Simulation summary

crystal  space group  case  theory  remark  result
Nb4SnAuC2  C2/m  -  optPBE-vdW  doubtful: it includes the strain energy of another functional's geometry  formation energy -0.5 eV per atom
NaCl-type americium phosphide  -  (110) surface, 10.0-Å-thick slab  DFT (PBEsol)  -  mean distance to the nearest neighbour 2.752 Å; distance between the film's outermost nuclei 7.851 Å; shortest distance between two atoms 2.722 Å
MgSeO4 (magnesium selenate)  No. 62  P at the O position (site 3 of 3), substituted fraction x = 1/32  HSE06 hybrid DFT  -  calculated widest gap near the Fermi level 2.463 eV; calculated gap between filled and empty levels 2.463 eV; net spin moment of the cell 1 μB; largest spin moment on one atom 0.422 μB
RbBrCl2  No. 194  Te at the Br position, substituted fraction x = 1/8  r2SCAN meta-GGA  -  substitution energy 0.9 eV
NiAs-type titanium monoselenide  -  (11-20) surface, 10.1-Å-thick slab  r2SCAN meta-GGA  -  density of states within about 0.2 eV of the Fermi level 0.692 states/eV per atom
Ti3NbN4  No. 221  vanadium at the Nb position, substituted fraction x = 1/4  HSE06 hybrid DFT  -  density of states within about 0.4 eV of the Fermi level 0.369 states/eV per atom
YSnSe2O  Cmme  Lu substituting for Y, 1 in 6  rVV10  -  substitution energy 0.4 eV
BaCoS2O8  No. 12  neutral Co self-interstitial, 36 atoms/cell  r2SCAN meta-GGA  -  largest shift of a host atom 0.364 Å
Ca3Ga2Ge4  No. 12  (010) surface, 6.1-Å-thick slab  r2SCAN meta-GGA  -  mean distance to the nearest neighbour 2.673 Å; distance between the film's outermost nuclei 4.452 Å; shortest distance between two atoms 2.451 Å
ZrRuP (zirconium ruthenium phosphide)  No. 157  neutral vacant P site (next to 6 Ru and 3 Zr), 27-atom cell, chemical potentials of the pure elements  DFT (PBEsol)  -  formation energy 2.7 eV
Ir5In2Sn5  No. 107  -  r2SCAN meta-GGA  doubtful: the average over energy may be far from the value at the Fermi level itself, and can even change the other way  density of states within about 0.4 eV of the Fermi level 0.382 states/eV per atom
Ag2InSnTe4  I-42m  Ti substituting for Sn, 1 in 4  MACE-MPA-0 (machine-learned potential)  -  substitution energy -0.9 eV